Computed values

PET-OMat-S (machine-learned potential) run on SrCa3Pt2Pd (No. 160), R3m order with 25% unlike pairs finished: energy relative to the R3m order with 50% unlike pairs = 5.874 meV/atom
hybrid DFT (HSE06) run on LaY3Zn3Ga (No. 160), R3m order with 25% unlike pairs (remark: doubtful: it includes the strain energy of another functional's geometry) finished: energy relative to the R3m order with 50% unlike pairs = -5.699 meV/atom